DFT results

| compound | symmetry | system | functional | result |
|---|---|---|---|---|
| tetragonal ordered Fe2Sb0.5P0.5 | No. 99 | lattice fixed to that of Fe4AsP | DFT (PBE) | density of states within about 0.4 eV of the Fermi level 0.957 states/eV per atom; largest spin moment on one atom 2.119 μB |
| rhombohedral Sr2SeSO2 | No. 160 | - | AM05 | formation energy -1.8 eV per atom |